[optB88-vdW] t-hafnium(IV) oxide(100) surface, 7.1 Å slab (remark: doubtful: the cells may differ in a second way, such as a distortion that only some of them made, so their differences needn't come from the stated change): valence band maximum below the vacuum level = 6.3 eV
[r2SCAN+rVV10] Na4AgI5 [R-3m], (11-20) surface, 8.9 Å film: valence band maximum below the vacuum level = 5.7 eV
[r²SCAN] AgInTe3Zn(010) surface [Cm, No. 8], 4.5 Å slab: valence band maximum below the vacuum level = 5.3 eV
[HSE06] BaCaSn, (001) film, about 10 Å thick, with magnesium in place of the outermost barium: valence band maximum below the vacuum level = 3.3 eV
[SCAN+rVV10] BiBr4Te2 [P-1, No. 2], sheet, 2L: valence band maximum below the vacuum level = 6.8 eV
[LDA] tin monoarsenide [R3m, No. 160], sheet, 3L (remark: doubtful): valence band maximum below the vacuum level = 4.6 eV
[HISS] ordered Cd0.2Zn0.8S0.4Se0.6(11-20) surface [R3m, No. 160], 4.0 Å slab: valence band maximum below the vacuum level = 6.9 eV
[HSE06+D3] Ca2In2S5 [P-3m1, No. 164], sheet, 2L: valence band maximum below the vacuum level = 6.2 eV
[r²SCAN] Sc2MoO6 [P42/mnm], (001) surface, 4.6 Å film: valence band maximum below the vacuum level = 4.6 eV
[r²SCAN] AuInSe3Sn(010) surface [Cmcm, No. 63], 13.9 Å slab: valence band maximum below the vacuum level = 5.1 eV
[GGA-PBEsol] Hf2MgO5(001) surface [Cmcm, No. 63], 10.4 Å slab: valence band maximum below the vacuum level = 5.4 eV
[GGA-PBEsol] Cl2INa(11-20) surface [P6_3/mmc, No. 194], 10.9 Å slab: valence band maximum below the vacuum level = 5.8 eV